Calculated properties

Crystal; System; Functional; Remark; Change in work function on coating [eV]
bare RuAl(110); ordered monolayer of the carboxylic acid C11H5F17O2 (R-COOH → RCOO* + ½ H2, R = 1H,1H,2H,2H-perfluorodecyl), 2.28 molecules per nm², 2 per cell; optB88-vdW on rev-vdW-DF2 geometries; "this kind of calculation missed its lab check; r2SCAN+rVV10's magnetism here may be an artefact; such changes were mostly too negative; noisy by about 0.05 eV"; -0.43